Computed values

DFT-LDA gives monoclinic CaMg5ZnCu [C2/c] (remark: doubtful: it includes the strain energy of another functional's geometry) a total energy with respect to the Imm2-ordered phase of 1.750 meV/atom.
mBEEF predicts that tetragonal YbCo2Ga2 [I4/mmm] (-3% (001) biaxial strain) has an average volume per atom of 15.3 A^3/atom.
MACE-MPA-0 (machine-learned potential) predicts that tetragonal V3MoC4 [I4/mmm] has a bulk modulus of 347 GPa.
mBJ gives coesite (SiO2) (+1% (100) biaxial strain) a harmonic average of the effective mass of holes over crystal directions of 5.023 m_0.